## Sc(CH3)Cl2 on Al/Sc-terminated Al3Sc(111)
rev-vdW-DF2 results
net Bader charge on the adsorbate: -0.55 e
work function change on adsorption (one adsorbate per 1.16 nm²): 0.07 eV
highest harmonic wavenumber of the adsorbate: 2904 cm-1